First-principles data

When Te on Sb's site at the Ga core of the 30° Shockley partial in cubic GaSb in F-43m (Burgers vector 1/6⟨112⟩, line along ⟨110⟩, glide plane (111), core structure: glide set, with its core atoms paired along the line, one defect per 17.3 Å of line) is calculated with HSE06 on r2SCAN geometries (remark: the same calculation in r2SCAN missed its lab check in Si; includes the potential of a charged line, which depends on the cell; an electronic state is unsure), the binding energy to the dislocation (positive = attractive) at a Fermi level 0.1 eV above the VBM is 0.30 eV and the binding energy to the dislocation (positive = attractive) at a Fermi level 0.69 eV above the VBM is 0.30 eV. When interstitial O at the threading edge (a-type) dislocation in hexagonal AlN in P6<sub>3</sub>mc (Burgers vector 1/3⟨11-20⟩, line along [0001], glide plane (1-100), core structure: 4 ring, one defect per 10.0 Å of line) is calculated with DFT (r2SCAN) (remark: this method missed its lab check in Si; the clean core has a lower form, which was corrected for; the core shifts or is rebuilt, so it depends on the defects' spacing), the binding energy to the dislocation (positive = attractive) at a Fermi level 0.56 eV above the VBM is 4.28 eV and the binding energy to the dislocation (positive = attractive) at a Fermi level 3.09 eV above the VBM is 5.02 eV. When Sn on Ag's site at the 1/2⟨110⟩ edge dislocation in cubic Ag in Fm-3m (dislocation with b = 1/2⟨110⟩ lying along ⟨112⟩ in the (111) slip plane, defect–image distance 9.9 Å along the line) is calculated with DFT (PBEsol) (remark: the same calculation in r2SCAN missed its lab check), the defect–dislocation interaction energy, with attraction counted as positive is 0.15 eV. When W on Si's site at the C core of the Lomer edge dislocation in cubic SiC in F-43m (Burgers vector 1/2⟨110⟩, line along ⟨110⟩, glide plane (001), core structure: 5/7 ring, one defect per 12.3 Å of line) is calculated with dielectric-dependent r2SCAN hybrid on r2SCAN geometries (remark: the same calculation in r2SCAN missed its lab check in Si; may be much too strong, as the cell's other dislocations add to the shear; the crystal between the cell's cores is strongly sheared), the E<sub>b</sub> to the dislocation (q = +1, E<sub>b</sub> > 0 attractive) is 1.15 eV. We ran DFT (r2SCAN) on interstitial Ag at the 30° Shockley partial in cubic Ge in Fd-3m (Burgers vector 1/6⟨112⟩, line along ⟨110⟩, glide plane (111), core structure: glide set, with its core atoms paired along the line, one defect per 16.1 Å of line) (remark: this method missed its lab check in Si) and found that its E<sub>b</sub> to the dislocation (q = +1, E<sub>b</sub> > 0 attractive) is 1.15 eV. We ran dielectric-dependent r2SCAN hybrid on r2SCAN geometries on Si on B's site at the As core of the 30° Shockley partial in cubic BAs in F-43m (Burgers vector 1/6⟨112⟩, line along ⟨110⟩, glide plane (111), core structure: glide set, with its core atoms paired along the line, one defect per 13.5 Å of line) (remark: the same calculation in r2SCAN missed its lab check in Si; includes the potential of a charged line, which depends on the cell) and found that its defect–dislocation binding energy at midgap E<sub>F</sub>, q = -1 at the core and q = +1 in the bulk, positive for attraction is 0.91 eV. We ran dielectric-dependent r2SCAN hybrid on r2SCAN geometries on interstitial O at the As core of the Frank partial of vacancy type in cubic GaAs in F-43m (Burgers vector b = 1/3⟨111⟩, dislocation line ∥ ⟨110⟩, stacking fault plane (111), most stable core found, defect spacing along the line 16.0 Å) (remark: the same calculation in r2SCAN missed its lab check in Si) and found that its E<sub>b</sub> to the dislocation (q = 0, E<sub>b</sub> > 0 attractive) is 1.32 eV. We ran HSE06 on r2SCAN geometries on Ni on Ga's site at the perfect basal screw dislocation in hexagonal GaN in P6<sub>3</sub>mc (Burgers vector 1/3⟨11-20⟩, line along ⟨11-20⟩, core structure: shuffle set, in the middle of a six-membered ring, one defect per 12.7 Å of line) (remark: the same calculation in r2SCAN missed its lab check in Si) and found that its defect–dislocation binding energy at midgap E<sub>F</sub>, q = -1 at the core and q = 0 in the bulk, positive for attraction is 0.84 eV, its E<sub>b</sub> to the dislocation (q = 0, E<sub>b</sub> > 0 attractive) is 0.31 eV and its E<sub>b</sub> to the dislocation (q = -1, E<sub>b</sub> > 0 attractive) is 0.91 eV. When interstitial Cu at the In core of the 30° Shockley partial in cubic InP in F-43m (Burgers vector 1/6⟨112⟩, line along ⟨110⟩, glide plane (111), core structure: glide set, with its core atoms paired along the line, one defect per 16.7 Å of line) is calculated with HSE06 on r2SCAN geometries (remark: the same calculation in r2SCAN missed its lab check in Si; includes the potential of a charged line, which depends on the cell), the binding energy to the dislocation (positive = attractive) at a Fermi level 0.83 eV above the VBM is 0.41 eV and the binding energy to the dislocation (positive = attractive) at a Fermi level 1.33 eV above the VBM is 0.41 eV. When interstitial Ga at the perfect screw dislocation in cubic Si in Fd-3m (Burgers vector 1/2⟨110⟩, line along ⟨110⟩, core structure: glide set, reconstructed with a double period, one defect per 15.4 Å of line) is calculated with DFT (r2SCAN) (remark: this method missed its lab check), the binding energy to the dislocation (positive = attractive) at a Fermi level 0.21 eV above the VBM is 1.30 eV and the binding energy to the dislocation (positive = attractive) at a Fermi level 0.57 eV above the VBM is 1.86 eV. When Ir on Al's site at the 1/2⟨110⟩ edge dislocation in cubic Al in Fm-3m (dislocation with b = 1/2⟨110⟩ lying along ⟨112⟩ in the (111) slip plane, defect–image distance 9.8 Å along the line) is calculated with r2SCAN on PBEsol geometries (remark: this method missed its lab check), the defect–dislocation interaction energy, with attraction counted as positive is 0.28 eV. When interstitial Ni at the Ga core of the Lomer edge dislocation in cubic GaP in F-43m (Burgers vector 1/2⟨110⟩, line along ⟨110⟩, glide plane (001), core structure: 5/7 ring, one defect per 15.4 Å of line) is calculated with HSE06 on r2SCAN geometries (remark: the same calculation in r2SCAN missed its lab check in Si; includes the potential of a charged line, which depends on the cell; the crystal between the cell's cores is strongly sheared), the binding energy to the dislocation (positive = attractive) at a Fermi level 0.5 eV above the VBM is 1.11 eV and the binding energy to the dislocation (positive = attractive) at a Fermi level 1.59 eV above the VBM is 0.66 eV. We ran dielectric-dependent r2SCAN hybrid on r2SCAN geometries on Mn on Al's site at the As core of the perfect 60° dislocation in cubic AlAs in F-43m (Burgers vector 1/2⟨110⟩, line along ⟨110⟩, glide plane (111), core structure: glide set, with a 5/7 ring and a single period, one defect per 16.1 Å of line) (remark: the same calculation in r2SCAN missed its lab check in Si; includes the potential of a charged line, which depends on the cell) and found that its defect–dislocation binding energy at midgap E<sub>F</sub>, q = +1 at the core and q = -1 in the bulk, positive for attraction is 0.39 eV. We ran HSE06 on r2SCAN geometries on interstitial C at the 90° Shockley partial in C in Fd-3m (Burgers vector 1/6⟨112⟩, line along ⟨110⟩, glide plane (111), core structure: glide set, with the double-period reconstruction, one defect per 10.1 Å of line) (remark: the same calculation in r2SCAN missed its lab check in Si) and found that its binding energy to the dislocation (positive = attractive) at a Fermi level 0.01 eV above the VBM is 7.54 eV and its binding energy to the dislocation (positive = attractive) at a Fermi level 4.81 eV above the VBM is 8.49 eV. When Sn on Nb's site at the 1/2⟨111⟩ screw dislocation in cubic Nb in Im-3m (b = 1/2⟨111⟩, line direction ⟨111⟩, defect spacing of 8.5 Å along the line) is calculated with r2SCAN on PBEsol geometries (remark: this method missed its lab check in other metals; only the best place tried, as it's hardly bound or is repelled), the defect–dislocation interaction energy, with attraction counted as positive is -0.09 eV. When the Se vacancy at the Zn core of the 30° Shockley partial in cubic ZnSe in F-43m (Burgers vector 1/6⟨112⟩, line along ⟨110⟩, glide plane (111), core structure: glide set, unreconstructed, one defect per 16.0 Å of line) is calculated with DFT (r2SCAN) (remark: this method missed its lab check in Si), the binding energy to the dislocation (positive = attractive) at a Fermi level 0.57 eV above the VBM is -0.10 eV and the binding energy to the dislocation (positive = attractive) at a Fermi level 1.56 eV above the VBM is 1.62 eV. We ran DFT (PBEsol) on Ta on Au's site at the 1/2⟨110⟩ 60° dislocation in cubic Au in Fm-3m (dislocation with b = 1/2⟨110⟩ lying along ⟨110⟩ in the (111) slip plane, defect–image distance 8.7 Å along the line) (remark: the same calculation in r2SCAN missed its lab check in other metals; only the best place tried, as it's hardly bound or is repelled) and found that its defect–dislocation interaction energy, with attraction counted as positive is -0.04 eV. We ran RPBE on PBEsol geometries on Si on Zr's site at the prismatic ⟨a⟩ edge dislocation in hexagonal Zr in P6<sub>3</sub>/mmc (slip vector 1/3⟨11-20⟩, slip plane (1-100), dislocation line parallel to [0001], linear defect density 1 per 10.2 Å) (remark: the same calculation in r2SCAN missed its lab check in other metals) and found that its defect–dislocation interaction energy, with attraction counted as positive is 0.85 eV. We ran DFT (PBEsol) on V on Mo's site at the ⟨100⟩ edge dislocation in cubic Mo in Im-3m (Burgers vector b = ⟨100⟩, ξ = ⟨011⟩, glide on (011), linear defect density of 1 per 8.9 Å) (remark: the same calculation in r2SCAN missed its lab check in other metals) and found that its defect–dislocation interaction energy, with attraction counted as positive is 0.46 eV. When N on P's site at the P core of the 30° Shockley partial in BP in F-43m (Burgers vector 1/6⟨112⟩, line along ⟨110⟩, glide plane (111), core structure: glide set, with its core atoms paired along the line, one defect per 12.8 Å of line) is calculated with HSE06 on r2SCAN geometries (remark: the same calculation in r2SCAN missed its lab check in Si; includes the potential of a charged line, which depends on the cell), the binding energy to the dislocation (positive = attractive) at a Fermi level 0.16 eV above the VBM is 0.76 eV and the binding energy to the dislocation (positive = attractive) at a Fermi level 1.68 eV above the VBM is 2.20 eV. We ran RPBE on PBEsol geometries on Y on Ta's site at the 1/2⟨111⟩ 71° mixed dislocation in Ta in Im-3m (Burgers vector 1/2⟨111⟩, line along ⟨111⟩, glide plane (110), one defect per 8.5 Å of line) (remark: the same calculation in r2SCAN missed its lab check) and found that its defect–dislocation interaction energy, with attraction counted as positive is 1.07 eV.